DFT results

Task: estimate the PBE+D3(BJ) result for O2SnZn (space group No. 129).
Answer: ρ 6.044 g/cm³, nearest-neighbor distance averaged over all atoms 2.074 Å, unit-cell edge length a 3.879 Å, cell parameter along the c axis 7.890 Å and ⟨d_NN⟩ (Zn site, 4-fold coordination) 2.016 Å

Q: What does DFT-PBEsol give for HgTe2Zn (space group No. 156)?
A: The ρ is 6.924 g/cm³, the nearest-neighbor distance averaged over all atoms is 2.685 Å, the unit-cell edge length a is 4.437 Å, the cell parameter along the c axis is 7.332 Å and the ⟨d_NN⟩ (Hg site, 4-fold coordination) is 2.792 Å.